Within RPBE on rescaled PBEsol geometries, the surface step with line direction [0001] on the (10-10) plane of Ru (P6$_{3}$/mmc) ((6-1-50) vicinal slab, no reconstruction, step height 1 layer, terrace width 14.8 Å, short first interlayer spacing on the terrace, lowest-energy step-edge termination (PBEsol), minimum coordination number 7 at Ru) (remark: the same calculation in r2SCAN+rVV10 missed its lab check) is found to have a step energy per repeat unit along the edge of 914 meV and a step energy per unit length of 212.7 meV/Å.
Within LDA on rescaled PBEsol geometries, the B step edge (close-packed, triangular microfacet) on the (111) face of Al$_{3}$Sc (L12 structure, unreconstructed, one layer high, from the vicinal (332) surface with terraces 13.3 Å wide, second lowest-energy edge termination in PBEsol at midway chemical potentials, whose least coordinated atom is Sc with 7 neighbours, with 0.33 more Sc atoms per period than the crystal and its terraces would have) (remark: the same calculation in r2SCAN+rVV10 missed its lab check) is found to have an E$_{step}$ per period (μ halfway between the pure-element limits) of 652 meV, a step energy per unit length at chemical potentials midway between the pure-element limits of 114.1 meV/Å, a ledge energy per edge period in equilibrium with a pure aluminum reservoir of 984 meV and a ledge energy per edge period in equilibrium with a pure scandium reservoir of 320 meV.
Within RPBE on rescaled PBEsol geometries, the open [11-2] step on the (111) surface of Al (Fm-3m) (one atomic layer in height, derived from (243) without reconstruction, steps separated by terraces of width 8.5 Å) (remark: the same calculation in r2SCAN+rVV10 missed its lab check) is found to have a step energy per repeat unit along the edge of 414 meV and a step energy per unit length of 83.3 meV/Å.
The surface step with line direction [011] on the (100) plane of Cu (Fm-3m) (one atomic layer in height, derived from (7 -1 1) without reconstruction, steps separated by terraces of width 8.8 Å) was studied in RPBE on rescaled PBEsol geometries (remark: the same calculation in r2SCAN+rVV10 missed its lab check), where its step energy per repeat unit along the edge equals 126 meV and its step energy per unit length equals 48.3 meV/Å.